DFT results

r2SCAN+rVV10 predicts that a (101)-oriented CuGaGeTe$_4$ surface (space group I$\bar{4}$, #82) (Te-terminated, with Cu beneath and, on the other side, Te-terminated, with Ge beneath) has a mean E$_{surf}$ of 0.55 J/m^2 and a tensile surface stress averaged over both faces and all in-plane directions of 0.4 N/m.